a test of r²SCAN+rVV10's magnetic order (no splitting calculated) predicts that Tl2ReCl6 (Fm-3m) has a HSE06 mean altermagnetic band splitting of 0.000 eV.